crystal; system; functional; remark; result
beta-Si3N4; Ge replacing N, 3-fold Si-coordinated N site, mean distance 1.73 Å, total magnetic moment 1 μB for q = +2 and 0 μB for q = +1; HSE; "one charge is never the lowest (negative U); such energies were too low in their lab check"; "vertical emission energy for radiative capture of an electron by the defect in charge state +2 4.60 eV; E_abs for hole photoemission to the valence band from q = +2 (vertical) 1.16 eV"
H at the coincidence interface of Rh(111) with Ti-terminated TiN(111); one solute atom per 1.00 nm², matched at 16:13 surface cells, rotated by 13.9°, TiN strained by -0.4% and -0.4%; r²SCAN; "this method missed its lab check; an idealized interface, with no sites tried inside the TiN; the conductor would break within itself first"; "ΔW_sep per solute atom (Rice-Wang), solute on the Rh fracture surface, negative for embrittlement -0.55 eV; segregation-induced change in ideal work of fracture per unit area, solute ending up on the Rh fracture surface -0.09 J m⁻²"
Bi at the Σ17 (410)[001] symmetric tilt grain boundary in fcc Cu; one solute atom per 0.79 nm²; r²SCAN; not checked against measurements; E_seg^FS (substitutional site in bulk Cu → most stable site on either fracture surface, negative = bound) -3.30 eV
(0001) surface of wurtzite CoO bearing 5.7 bridging OH groups per square nanometre, representing cobalt native oxide; "reaction [C4H9S]* + HfCl4 → Cl* + [C4H9S]HfCl3 at a full inhibitor layer of butanethiol (bound by BuSH + OH* → C4H9S* + H2O; 5.7 per nm²), slab cell with a surface area of 1.40 nm²"; HSE06-D3(BJ)//r2SCAN+rVV10; "not checked against measurements; from a constrained structure, not a true saddle"; "ΔETS (vs. separated reactants) 2.37 eV; ETS − EIS, with the adsorbed state as initial state (IS) 2.73 eV"
gaseous RuCpCl(CO)2⁺; doublet, cation of: dicarbonylchloro(cyclopentadienyl)ruthenium; ωB97X-D3(BJ); -; "Hirshfeld atomic charge of Ru 0.44 e; cyclopentadienyl Hirshfeld charge q(Cp) 0.40 e; Hirshfeld atomic charge of Cl -0.12 e; net Hirshfeld charge of each carbonyl (CO) ligand 0.14 e; Hirshfeld atomic spin population of ruthenium 0.56; Hirshfeld ρ_spin(Cp) 0.09"
aqueous Si-N scission with H3PO4 as the etching species (Si(CH2SiH3)(OH)2-NHSiH3 cluster for SiCN); 3 extra explicit H2O, [etchant] = 1 M, associative pathway; ωB97M-V/SMD//B3LYP-D4; "this method missed its lab check; ωB97M-V's Si-N barriers are far below those from measured etch rates"; "gas-phase electronic component of the free-energy barrier at 25 °C -61.6 kJ/mol; continuum solvation term of the activation Gibbs energy ΔG‡ at 25 °C 20.4 kJ/mol; contribution of the zero-point energy change to the free energy of activation at 25 °C 18.6 kJ/mol; thermal enthalpy contribution to the Gibbs free energy of activation at 25 °C -5.3 kJ/mol; entropy correction (-TΔS) to the Gibbs activation energy at 25 °C 67.2 kJ/mol"
gas-phase reaction RuF3 + H2 → RuHF2 + HF; -; ωB97M(2)//PBE0-D3(BJ); not checked against measurements; reaction enthalpy at 298 K -46.4 kJ/mol
CH2 adsorbed on the clean, buckled-dimer Ge(100)-p(2×2) surface; undissociated, 0.78 molecules/nm²; r2SCAN+rVV10; at best metastable, as a reacted form is lower in r2SCAN+rVV10; "length of the shortest adsorbate-to-surface C-Ge bond 1.91 Å; largest change in C–H bond distance upon adsorption 0.011 Å"
m-HfO2 (001) slab in vacuum (P21/c, 6 cation layers); both in-plane lattice parameters strained by +1.5%, bare faces; r2SCAN+rVV10; "not checked against measurements; the k-mesh can miss a band edge"; mean electron affinity χ of the two faces, referenced to the bulk conduction band minimum 3.15 eV
oxygen at the coincidence-lattice interface between the (110) face of Mo and the (0001) face of Ti; energetically most stable site, one solute per 1.05 nm², matched 15:14 in surface cells, 0.4° rotated, Ti at 1.4% and -0.6% strain; r²SCAN; "an idealized interface, with no sites tried inside the Ti; the partner has distorted; a lower, rearranged form isn't counted"; "distance from the O solute to the nearest Ti atom 1.98 Å; distance from the O solute to the nearest Mo atom 2.29 Å; Voronoi atomic volume of segregated O 9.4 Å^3"
amorphous oxide with a metal composition of In:Ga:Zn = 2:2:1; In atom (bonded to 5 O at 2.06 to 2.40 Å), sample 3, generated by quenching, no defect introduced; r²SCAN; "such values missed their lab check, which had only other elements; a learned potential made the glass"; "C_Q(¹¹⁵In) -298 MHz; EFG tensor asymmetry 0.44"
P21/c HfO2 co-doped with 3.12% La and 3.12% Gd on the cation sublattice, charge-compensated by vacancies on 1.56% of O sites; cell and ions relaxed to zero stress, single Hf30LaGdO63 SQS cell; r2SCAN+rVV10; not checked against measurements; "BH 173 GPa; Hill shear modulus, GH 96 GPa"
R3m InGaZnO4 with 25% of the Ga atoms replaced by Si (3.1×10²¹ cm⁻³); Ga and Zn ordered into separate layers, periodic impurities in the neutral charge state, lattice vectors from r2SCAN before doping, SOC off; r²SCAN; the same calculation in HSE06 missed its lab check; "conductivity effective mass along c (pristine host, rigid-band model, same electron density) 1.01 m_0; m_opt,⊥c (undoped host, RBA, matched electron concentration) 0.561 m_0"
clean Ru(0001); "surface Ru atom (bonded to 9 Ru, and to W of the adsorbate; 0.1 Å below the adsorbate-free surface's top heavy atom) beside intact adsorbed WF6, surface concentration Γ = 0.99 nm⁻²"; RPBE ΔSCF on r2SCAN+rVV10 geometries; its lab check passed, but had no case like this; "binding energy of the Ru 3d5/2 photoemission line (zero at the Fermi level, calibrated using one measured line) 279.56 eV; EB(Ru 3d5/2) − EB(substrate Ru 3d5/2) -0.43 eV"
Mo(110), with half a layer of O in threefold hollows (2×1); "surface Mo atom (bonded to 2 O and 10 Mo, and to C of the adsorbate; 1.0 Å below the adsorbate-free surface's top heavy atom) beside reacted GaEt3 (split into C4H10Ga (on O) and C2H5 (on Mo)), coverage 0.89 per nm²"; r2SCAN on r2SCAN+rVV10 geometries; other products may be lower; "Mo Bader charge (ground state) 0.70 e; final-state Bader charge of Mo, including the core-hole charge 0.24 e"
CH2CNHCH2 on Ni(111); -; rev-vdW-DF2; -; "d(C_ads–Ni_surf), shortest 1.88 Å; d(N_ads–Ni_surf), shortest 2.00 Å; longest carbon-hydrogen bond length in the adsorbate 1.10 Å; r(C–C) within the adsorbate 1.42 Å; longest carbon-nitrogen bond length in the adsorbate 1.46 Å; length of the N–H bond in the adsorbed state 1.03 Å"